Simulation summary

## layered hexagonal (held flat) Al0.75Sc0.25N with O on 6.25% of the anion sites and compensating vacancies on 2.08% of the cation sites, clamped to the wurtzite phase's (0001) plane at 0% biaxial strain, one quasi-random Al35Sc12N45O3 cell
GGA-PBEsol results
remark: not checked against measurements
ΔE relative to the wurtzite film: 241.7 meV per formula unit

## AlN:O in the held-flat layered hexagonal structure, O on 6.25% of anion sites, compensating cation vacancies on 2.08% of cation sites, clamped to the wurtzite phase's (0001) plane at -1% biaxial strain, Al47N45O3 cell
r²SCAN+rVV10 results
remark: not checked against measurements
ΔE relative to the wurtzite film: 482.8 meV per formula unit